PbAuO2Br (Cmcm) was studied in r2SCANh, where its calculated band gap Eg equals 2.2 eV.
tetragonal Cr2PtGe (P4/mmm) was studied in DFT (PBE), where its calculated band gap Eg equals 0.0 eV.